Computed values

We ran PBEsol on HSE06 geometries on the complex formed by an O vacancy defect and Ca replacing Zr (Vac_O–Ca_Zr) in monoclinic zirconium dioxide (charge -1, spin 1/2, on the O site with 3 Zr at a mean 2.09 Å, about C1 symmetry, nucleus: Zr with 7 O at 2.06 to 2.27 Å, 3.4 Å from the atom with the most spin) (remark: hardly checked against measurements for such a metal; much of the isotropic part may be the PAW potential's error; the isotropic part is numerically unsure by about 3 MHz; the orbital term is left out, and may be large; the isotropic part lacks core polarization) and found that its ⁹¹Zr isotropic hyperfine coupling constant is -8.98 MHz.